Simulation summary

PBEsol predicts that the magnesium zinc oxide Mg4ZnO5 in I4/m (-1% biaxial strain in the (001) plane) has an ε_⊥ (normal to the (001) plane) of 0.747 %.

RPBE predicts that Ga3 P2 Sb1 in I-4m2 has a volume per atom of 24.6 Å³ per atom.

PBEsol predicts that the strontium lead titanium oxide Sr2PbTiO6 in P4/mmm (remark: without LO-TO splitting) has a highest Γ-point phonon frequency of 773 1/cm.

PBE0@PBE gives Mo2 Se7 Te1 W2 in Pm (+1% biaxial strain in the (001) plane) a calculated band-gap energy of 1.79 eV.

GW (G0W0@PBE) gives the magnesium titanium oxide MgTiO3 in R3m a calculated band-gap energy of 3.29 eV. Experimentally, MgTiO3 (R-3) has a band gap of 3.7 eV (298 K).

Tersoff (force field) gives Ge15 Si1 in P3m1 (+2% biaxial strain in the (0001) plane, other dimensions held) an E_strain of 10.60 meV atom⁻¹ and an avg. in-plane stress (+ = tension) of 3.616 GPa.

GFN1-xTB (tight binding) gives Mo1 Nb1 S2 Se2 in P3m1 (-1.2% biaxial strain in the (0001) plane) a volume per atom of 17.6 Å³ per atom.

PBE predicts that Al2 B3 N4 P1 in Imm2 (+2.25% shear strain between [001] and [100]) has a m_e* of 0.52 mₑ.